We ran PBEsol+SOC on Mn in P6/mmm and found that its electronic density of states near the Fermi level (within about 0.4 eV) is 1.169 states/eV per atom.
We ran PET-MAD-S 1.6+D3(BJ) (machine-learned potential) on a sheet of YInSe3 in R3m (1 layer) and found that its heat of formation is -1.35 eV atom⁻¹.
We ran r²SCAN+rVV10 on the point defect Zr_i[0] in Zr4NbN4 in I4/m (supercell size: 36 atoms, reference: pure elements) (remark: doubtful: it includes the strain energy of another functional's geometry) and found that its formation energy is 8.33 eV.
We ran HSE06 on MgHg2S3 in Cm and found that its V/N is 24.9 Å³ per atom.